Calculations on Pt2Pd2GeSi3 (#6) (under uniaxial strain of -0.75% in the [010] direction) with PBEsol yield a density of states within about 0.2 eV of the Fermi level of 0.275 states/eV per atom, an energy relative to the unstrained cell of 0.285 meV/atom and a uniaxial stress, positive in tension of -0.639 GPa.